Simulation summary

DFT (r2SCAN) predicts that the Ca-Zn-Ga compound CaZnGa (space group P-6m2) has a formation enthalpy of -0.47 eV per atom.

DFT (r2SCAN) predicts that CePoO4 (space group P4/mmm) has a formation enthalpy of -2.36 eV per atom.

DFT (r2SCAN) predicts that NaCl-type lutetium monotelluride has a formation enthalpy of -1.23 eV per atom.

DFT (PBE) gives KSbCl6 (space group R-3) a formation enthalpy of -1.07 eV per atom.

DFT (PBE) predicts that La5Tl3Br (space group P63/mcm) has a formation enthalpy of -0.64 eV per atom.

DFT (r2SCAN) predicts that the Pd-Ag-Cd compound PdAgCd2 (space group P4/mmm) has a formation enthalpy of -0.26 eV per atom.

DFT (r2SCAN) gives TaNbOs (space group Cmmm) a formation enthalpy of -0.32 eV per atom.

r2SCANh predicts that Ba3MgTiSiO8 (space group Cm) has a formation enthalpy of -3.25 eV per atom.

DFT (r2SCAN) gives the Sr-Nd-Zn compound Sr2NdZn6 (space group Imma) a formation enthalpy of -0.32 eV per atom.

DFT (r2SCAN) gives lanthanum gold antimonide (LaAuSb2) (space group P4/nmm) a formation enthalpy of -0.87 eV per atom.

HSEsol gives KAlS2 (space group Cmc21) a formation enthalpy of -1.36 eV per atom.

r2SCAN+rVV10 predicts that lead lanthanum chloride (Pb3La2Cl12) (space group P-3) (non-spin-polarized) has a formation enthalpy of -2.11 eV per atom.